Simulation summary

We ran DFT-LDA on CsKAg2F6 (I422) (remark: doubtful) and found that its near-Fermi-level density of states (DOS, window half-width ≈ 0.4 eV) is 0.255 states/eV per atom.

We ran r2SCAN meta-GGA on Au substituting for Cu (site 3 of 4) in MgY3Cu8 (Cm) (1 in 24) and found that its near-Fermi-level density of states (DOS, window half-width ≈ 0.4 eV) is 0.554 states/eV per atom.

When an Ag substitutional on Pt (Ag_Pt) in tetragonal SrMg2PtSi (#107) (1 in 5) is calculated with HSE03, the near-Fermi-level density of states (DOS, window half-width ≈ 0.4 eV) is 0.343 states/eV per atom.

When a neutral S vacancy (site 2 of 3) in Ta2W2S3Se5 (P3m1) (36-atom cell) is calculated with r2SCAN meta-GGA, the near-Fermi-level density of states (DOS, window half-width ≈ 0.4 eV) is 0.352 states/eV per atom.

We ran HSE06 hybrid DFT on orthorhombic Ca2MgCu3As4 (#21) and found that its near-Fermi-level density of states (DOS, window half-width ≈ 0.4 eV) is 0.084 states/eV per atom.

When orthorhombic Ba2MgAu4Ge3 (#21) is calculated with HSE06 hybrid DFT, the near-Fermi-level density of states (DOS, window half-width ≈ 0.4 eV) is 0.358 states/eV per atom.

When cubic TiPdZn2 (#216) is calculated with WC, the near-Fermi-level density of states (DOS, window half-width ≈ 0.4 eV) is 0.487 states/eV per atom.

When Cd substituting for Pd in SrPdAs (P63/mmc) (1 in 8) is calculated with optB88-vdW, the near-Fermi-level density of states (DOS, window half-width ≈ 0.4 eV) is 0.486 states/eV per atom.

When a Cu substitutional on Ge (Cu_Ge) in tetragonal Sc2CoAl4Ge2 (#139) (1 in 8) is calculated with GGA-PBEsol, the near-Fermi-level density of states (DOS, window half-width ≈ 0.4 eV) is 0.374 states/eV per atom.

We ran HSE06 hybrid DFT on NiIn2Te4 (I-4) and found that its near-Fermi-level density of states (DOS, window half-width ≈ 0.4 eV) is 0.569 states/eV per atom.

When Bi substituting for Nb in TaNbMo2S8 (Pmm2) (1 in 4) is calculated with r2SCAN meta-GGA, the near-Fermi-level density of states (DOS, window half-width ≈ 0.4 eV) is 0.213 states/eV per atom.

We ran N12-SX on a Cd substitutional on In (Cd_In) (site 1 of 2) in rhombohedral In3Te4 (#166) (1 in 12) (remark: doubtful) and found that its near-Fermi-level density of states (DOS, window half-width ≈ 0.4 eV) is 0.174 states/eV per atom.

When monoclinic SrCa2YSe4 (#10) is calculated with AM05, the near-Fermi-level density of states (DOS, window half-width ≈ 0.4 eV) is 0.277 states/eV per atom.

When a Mn substitutional on Ir (Mn_Ir) (next to 1 Co and 6 La) in rhombohedral La6Ir2CoAu (#146) (1 in 6) is calculated with HISS, the near-Fermi-level density of states (DOS, window half-width ≈ 0.4 eV) is 0.690 states/eV per atom, the spin polarisation near the Fermi level is -7.63 %, the total magnetization of the cell is 2.644 Bohr magnetons and the maximum atom-resolved spin moment is 4.364 Bohr magnetons.

We ran HSE06 hybrid DFT on orthorhombic Ca2AgZn3Sn4 (#21) and found that its near-Fermi-level density of states (DOS, window half-width ≈ 0.4 eV) is 0.199 states/eV per atom.

When a neutral Ta-on-Si antisite (Ta_Si) in tetragonal Ta3Si2 (#127) (30-atom cell) is calculated with DFT-LDA, the near-Fermi-level density of states (DOS, window half-width ≈ 0.4 eV) is 0.524 states/eV per atom.

We ran rVV10 on a neutral S-site vacancy (V_S) (6-fold site) in trigonal Mn2Ga2S5 (#164) (36-atom cell) (remark: not the ground state; doubtful: the moment doesn't fit the electron count, so bands are partly filled on this k-mesh) and found that its near-Fermi-level density of states (DOS, window half-width ≈ 0.4 eV) is 0.302 states/eV per atom, its spin polarisation near the Fermi level is -20.61 %, its total magnetization of the cell is 36.28 Bohr magnetons and its maximum atom-resolved spin moment is 4.146 Bohr magnetons.

When a neutral interstitial N atom (N_i) in triclinic HfZr5C5 (#2) (33-atom cell) is calculated with r2SCAN+SOC, the near-Fermi-level density of states (DOS, window half-width ≈ 0.4 eV) is 0.233 states/eV per atom.

When monoclinic Sn2Ge5 (#8) is calculated with GGA-PBEsol, the near-Fermi-level density of states (DOS, window half-width ≈ 0.4 eV) is 0.092 states/eV per atom.

We ran DFT-LDA on a neutral Ca-site vacancy (V_Ca) in tetragonal Ca2Ni3P4 (#115) (36-atom cell) and found that its near-Fermi-level density of states (DOS, window half-width ≈ 0.4 eV) is 0.551 states/eV per atom.

When a neutral Te-site vacancy (V_Te) (next to 1 Hf and 2 Nb) in a sheet of Hf2NbTe6 (27-atom cell) is calculated with r2SCAN+D3(BJ)-ATM, the near-Fermi-level density of states (DOS, window half-width ≈ 0.4 eV) is 0.375 states/eV per atom.

We ran r2SCAN meta-GGA on orthorhombic ordered Fe3Ga2Si2.5Ge1.5 (#38) and found that its near-Fermi-level density of states (DOS, window half-width ≈ 0.4 eV) is 0.347 states/eV per atom and its formation energy referenced to the Cmcm phases of Fe3Ga2Si4 and Fe3Ga2Ge4 is 26.83 meV atom⁻¹.

We ran rev-vdW-DF2 on a P substitutional on Se (P_Se) (site 1 of 2) in rhombohedral Pd3Se4 (#166) (1 in 16) and found that its near-Fermi-level density of states (DOS, window half-width ≈ 0.4 eV) is 0.432 states/eV per atom.

When La substituting for W in W (Im-3m) (6.25% La) is calculated with GGA-PBEsol, the near-Fermi-level density of states (DOS, window half-width ≈ 0.4 eV) is 0.541 states/eV per atom.